Ga2ScTh2(310) slab [P4/mbm] by DFT (r2SCAN) -> work function 3.51 eV
GeSc2Zn16 [R3m] by DFT (r2SCAN) -> density 6.97 g/cm³, energy above competing phases 26 meV/atom, cohesive energy 2.05 eV/atom, states at Fermi level 0.27 per eV per atom